DFT results

Calculations on the Au-Cu compound Au6Cu5 (Immm, #71) with MACE-MPA-0 (machine-learned potential) yield a lowest optical-branch frequency at the BZ center (negative for an imaginary mode) of 50.51 1/cm.
Calculations on C3PZr4 (R-3m, #166) with MACE-MPA-0 (machine-learned potential) yield a lowest optical-branch frequency at the BZ center (negative for an imaginary mode) of 110.7 1/cm.
Calculations on hafnium zirconium niobium sulfide (HfZrNbS6) (P312, #149) with rVV10 yield a lowest optical-branch frequency at the BZ center (negative for an imaginary mode) of 65.17 1/cm.
Calculations on Au3Ag8 (C2/m) with SevenNet-l3i5 (machine-learned potential) yield a lowest optical-branch frequency at the BZ center (negative for an imaginary mode) of 41.91 1/cm.
Calculations on Zn5Se3Te2 (R3m) with PBEsol yield a lowest optical-branch frequency at the BZ center (negative for an imaginary mode) of 32.63 1/cm.
Calculations on CaFeNP (P4/nmm, #129) with MACE-MPA-0 (machine-learned potential) yield a lowest optical-branch frequency at the BZ center (negative for an imaginary mode) of 153.2 1/cm.
With MACE-MPA-0 (machine-learned potential), we obtain for barium strontium rhodium oxide (BaSrRhO3) (C2/m, #12) a lowest optical-branch frequency at the BZ center (negative for an imaginary mode) of 64.26 1/cm.
With PET-OMAD-S (machine-learned potential), we obtain for Ba4Sr4Ca5 (I4/m) a lowest optical-branch frequency at the BZ center (negative for an imaginary mode) of 34.17 1/cm.
Calculations on hafnium titanium nitride (HfTiN) (P3m1, #156) with PBEsol yield a lowest optical-branch frequency at the BZ center (negative for an imaginary mode) of 163.9 1/cm.
Calculations on strontium copper germanide (SrCu3Ge2) (C2/m, #12) with PBEsol yield a lowest optical-branch frequency at the BZ center (negative for an imaginary mode) of 60.19 1/cm.
With PET-MAD-S 1.6+D3(BJ) (machine-learned potential), we obtain for Hf3S5Se3Ti (Cm, #8) a lowest optical-branch frequency at the BZ center (negative for an imaginary mode) of 57.43 1/cm.
Calculations on Hf3NbAl2C2 (P3m1) with MACE-MPA-0 (machine-learned potential) yield a lowest optical-branch frequency at the BZ center (negative for an imaginary mode) of 54.48 1/cm.
Calculations on the Zr-Ag-Al compound ZrAgAl (Cmcm, #63) with PET-OMAD-S (machine-learned potential) yield a lowest optical-branch frequency at the BZ center (negative for an imaginary mode) of 80.01 1/cm.
With PBEsol, we obtain for CsNaPtAs2 (Cmcm) a lowest optical-branch frequency at the BZ center (negative for an imaginary mode) of 43.98 1/cm.
Calculations on Sn2PtS6 (R-3) with PET-OMat-S+D3(BJ) (machine-learned potential) (remark: doubtful: it relaxed to a cell whose proportions differ from the given one's by over 8%) yield a lowest optical-branch frequency at the BZ center (negative for an imaginary mode) of 74.49 1/cm.
Calculations on indium tin molybdenum oxide (In2SnMoO8) (Cmmm, #65) with PET-MAD-S 1.6 (machine-learned potential) yield a lowest optical-branch frequency at the BZ center (negative for an imaginary mode) of -26.99 1/cm.
Calculations on Rh2AgSn2 (P4/mbm) with MACE-MPA-0 (machine-learned potential) yield a lowest optical-branch frequency at the BZ center (negative for an imaginary mode) of 44.76 1/cm.
Calculations on CdISbSe2 (C2/m, #12) with PET-OMAD-S (machine-learned potential) yield a lowest optical-branch frequency at the BZ center (negative for an imaginary mode) of 25.66 1/cm.
Calculations on Ru2IrSi3 (P4/mmm) with PBEsol yield a lowest optical-branch frequency at the BZ center (negative for an imaginary mode) of 86.74 1/cm.
Calculations on calcium magnesium tungsten nitride (Ca2MgWN4) (Pmn2_1, #31) with PET-MAD-S 1.6 (machine-learned potential) yield a lowest optical-branch frequency at the BZ center (negative for an imaginary mode) of 99.42 1/cm.
With PET-OMat-S (machine-learned potential), we obtain for the Y-Ni-Cu-Zn compound YNiCuZn (R3m, #160) a lowest optical-branch frequency at the BZ center (negative for an imaginary mode) of 93.39 1/cm.
With PBEsol, we obtain for the Ti-Ta-Mo compound TiTa2Mo3 (P4/mmm, #123) a lowest optical-branch frequency at the BZ center (negative for an imaginary mode) of 64.35 1/cm.
Calculations on HfSiC2 (Pmc21) with PBEsol yield a lowest optical-branch frequency at the BZ center (negative for an imaginary mode) of 73.78 1/cm.
Calculations on As3CuGe2 (Cc, #9) with PET-OMAD-S (machine-learned potential) yield a lowest optical-branch frequency at the BZ center (negative for an imaginary mode) of 49.63 1/cm.
Calculations on the Ti-Co-Ag compound Ti4CoAg (P4/mmm, #123) with EAM (force field) yield a lowest optical-branch frequency at the BZ center (negative for an imaginary mode) of 77.70 1/cm.
With MACE-MPA-0 (machine-learned potential), we obtain for the Ru-Co-Ni compound RuCoNi (Pmm2, #25) a lowest optical-branch frequency at the BZ center (negative for an imaginary mode) of 94.72 1/cm.
With PBEsol, we obtain for the Sr-Ag compound Sr2Ag (C2/m, #12) a lowest optical-branch frequency at the BZ center (negative for an imaginary mode) of 55.08 1/cm.
Calculations on barium nickel silicide (BaNi2Si) (Pmmn, #59) with PBEsol yield a lowest optical-branch frequency at the BZ center (negative for an imaginary mode) of 52.43 1/cm.
With SevenNet-0 (machine-learned potential), we obtain for the Ti-Pd compound Ti5Pd3 (P4/mmm, #123) (remark: doubtful: it relaxed to a cell whose proportions differ from the given one's by over 8%) a lowest optical-branch frequency at the BZ center (negative for an imaginary mode) of 43.33 1/cm.
With PET-OMat-S (machine-learned potential), we obtain for barium cobalt germanide (BaCoGe) (P4/nmm, #129) a lowest optical-branch frequency at the BZ center (negative for an imaginary mode) of 56.23 1/cm.
With PET-OMat-S (machine-learned potential), we obtain for Sr8MgIn2 (Immm) a lowest optical-branch frequency at the BZ center (negative for an imaginary mode) of 29.16 1/cm.
With EAM (force field), we obtain for the Cu-Al compound Cu11Al (P-62m, #189) a lowest optical-branch frequency at the BZ center (negative for an imaginary mode) of 82.01 1/cm.